Calculated properties

Q: What does HSE06 give for BaPt3Cu2 in P6/mmm (+1.2% axial strain in the [0001] direction)?
A: The computed band gap E_g is 0.00 eV.

Task: estimate the DD-r2SCANH result for Sc2Ti2O7 in Fd-3m (at 4 GPa).
Answer: computed band gap E_g 4.22 eV

Task: estimate the HSE06 result for Rh3Al4 in R-3m.
Answer: computed band gap E_g 0.00 eV

Task: estimate the TASK result for PAt3 in R-3 (+1.5% biaxial strain in the (0001) plane, other dimensions held).
Answer: computed band gap E_g 1.92 eV

Task: estimate the SCAN result for Lu2Mo2C3 in C2/m (+1.5% biaxial strain in (001), no Poisson relaxation).
Answer: computed band gap E_g 0.00 eV

Q: What does r²SCAN give for Sc6TeO4 in C2/m?
A: The computed band gap E_g is 0.00 eV.

Task: estimate the SCAN result for Rh2AgGe in P4/mmm (P4/mmm order with 33% unlike pairs).
Answer: computed band gap E_g 0.00 eV

Q: What does PBE0 give for Cd5ZnSSe5 in P3m1?
A: The computed band gap E_g is 2.22 eV.